Computed values

We ran r2SCAN+rVV10 on Tl(10$\bar{1}$0) grown on SrS$_{2}$(112) (remark: this method failed a lab check: work of separation) and found that its work of separation is 0.56 J/m².

When Ti$_{2}$Se(010) grown on Ag$_{2}$SiS$_{3}$(10$\bar{1}$) is calculated with r2SCAN+rVV10 (remark: this method failed a lab check: work of separation), the work of separation is 2.18 J/m².

When BAs(110) grown on ZnSb$_{2}$O$_{6}$(101) is calculated with r2SCAN+rVV10, the work of separation is 1.99 J/m², the shortest distance across is 1.39 Å and the interface dipole is -0.84 eV.

We ran r2SCAN+rVV10 on Fm-3m Ni(111) on P63/mmc Re(0001) and found that its work of separation is 4.78 J/m², its shortest distance across is 2.41 Å and its contact potential is 0.03 eV.

We ran r2SCAN+rVV10 on P-4m2 AlGaAs2(112) [zincblende (110)] on F-43m BP(110) and found that its work of separation is 1.60 J/m², its shortest distance across is 2.07 Å and its interface dipole is -1.00 eV.

When c-BN(100) grown on Pb$_{2}$ZrTiO$_{6}$(110) [perovskite (100)] is calculated with r2SCAN+rVV10, the work of separation is 2.91 J/m², the shortest distance across is 1.38 Å and the interface dipole is 1.15 eV.

When BaF$_{2}$(111) (fluorite structure) covered by Cd(0001) is calculated with r2SCAN+rVV10 (remark: this method failed a lab check: a work of adhesion's change between two substrates), the work of separation is 0.38 J/m², the work of adhesion (at most twice the metal's surface energy) is 0.38 J/m² and the contact angle is 99 degrees.

We ran r2SCAN+rVV10 on I41/amd TiO2(101) on P-3m1 Ge2Sb2Te5(0001) and found that its work of separation is 0.26 J/m², its shortest distance across is 3.03 Å and its interface dipole is 0.35 eV.

When Li-terminated LiAlO$_{2}$(101) (γ-LiAlO2 structure) covered by Tl(0001) is calculated with r2SCAN+rVV10 (remark: this method failed a lab check: a work of adhesion's change between two substrates), the work of separation is 0.38 J/m², the work of adhesion (at most twice the metal's surface energy) is 0.38 J/m² and the contact angle is 101 degrees.

We ran r2SCAN+rVV10 on MgTe(11$\bar{2}$0) grown on K$_{2}$S(110) and found that its work of separation is 0.51 J/m², its shortest distance across is 2.37 Å and its interface dipole is 1.55 eV.

When AlP(110) grown on ZnSnP$_{2}$(110) is calculated with r2SCAN+rVV10, the work of separation is 2.06 J/m², the shortest distance across is 2.36 Å and the interface dipole is -0.02 eV.

We ran r2SCAN+rVV10 on P6/mmm LaGa2(0001) on F-43m AlP(110) (remark: this method failed a lab check: work of separation) and found that its work of separation is 1.73 J/m².

When Co$_{2}$FeSi(100) grown on NaMgAs(001) is calculated with r2SCAN+rVV10 (remark: this method failed a lab check: work of separation), the work of separation is 0.88 J/m².

We ran r2SCAN+rVV10 on Pnma Mg2SiO4(100) on Fd-3m MgAl2O4(111) and found that its work of separation is 3.05 J/m², its shortest distance across is 1.86 Å and its interface dipole is -0.13 eV.

We ran r2SCAN+rVV10 on TiGa$_{3}$(001) grown on ScSe(100) and found that its work of separation is 2.22 J/m², its shortest distance across is 2.54 Å and its contact potential is 1.18 eV.

When ErNiSb(110) grown on BaPdS$_{2}$(110) is calculated with r2SCAN+rVV10, the work of separation is 1.50 J/m², the shortest distance across is 2.26 Å and the interface dipole is 0.75 eV.